First-principles data

DFT-r2SCAN predicts that β-calcium tetraborate has a Frohlich binding (hole) of 568 meV and a Frohlich binding (electron) of 394 meV.

DFT-r2SCAN gives wurtzite-derived MoZn3N4 a Frohlich binding (hole) of 88 meV and a Frohlich binding (electron) of 91 meV.

DFT-r2SCAN gives K2PdBr4 (space group P4/mmm) a Frohlich binding (hole) of 116 meV and a Frohlich binding (electron) of 60 meV.

DFT-r2SCAN gives B1 calcium oxide a Frohlich binding (hole) of 243 meV and a Frohlich binding (electron) of 163 meV.

DFT-r2SCAN predicts that AuRbTe (space group Pmma) has a Frohlich binding (hole) of 17 meV and a Frohlich binding (electron) of 17 meV.

DFT-r2SCAN predicts that ordered ZnTe0.5Se0.5 (space group P-4m2) has a Frohlich binding (hole) of 16 meV and a Frohlich binding (electron) of 9 meV.

DFT-r2SCAN predicts that wurtzite GaP (space group P63mc) has a Frohlich binding (hole) of 11 meV and a Frohlich binding (electron) of 7 meV.